| formula | case | method | remark | Pt 4f7/2 core-level binding energy relative to EF (calibrated against one experimental peak) [eV] | XPS chemical shift of Pt 4f7/2 from the substrate component [eV] |
|---|---|---|---|---|---|
| clean (111) surface of platinum | surface Pt atom (bonded to 9 Pt, and to C of the adsorbate; 0.2 Å above the adsorbate-free surface's top heavy atom; Pt-Pt 2.77 to 2.91 Å, Pt-adsorbate C 1.84 Å) beside reacted Mo(CO)6 (split into C5MoO5 (on Pt) and CO (on Pt)), adsorbate coverage of 0.94 per nm² | RPBE ΔSCF on r2SCAN+rVV10 geometries | its lab check passed, but had no case like this; other products may be lower | 72.22 | 1.16 |